Computed values

Task: estimate the r²SCAN result for palladium platinum germanide (Pd4Pt2Ge3) (space group Amm2).
Answer: Pd–neighbour distance averaged over the 10 closest atoms 2.787 Å

Q: What does r²SCAN give for CoIrPdNi5Si8 (space group Pm)?
A: The Pd–neighbour distance averaged over the 10 closest atoms is 2.589 Å and the Ir–neighbour distance averaged over the 10 closest atoms is 2.567 Å.

Q: What does PBEsol give for PdPt7GeSi7 (space group P1)?
A: The Pd–neighbour distance averaged over the 10 closest atoms is 2.674 Å.